Simulation summary

VSbO₅(110) surface [C2/c, monoclinic], O (out of VO) termination above V (out of VO) and O, from the bulk band edges by r2SCAN meta-GGA -> ionization energy 9.86 eV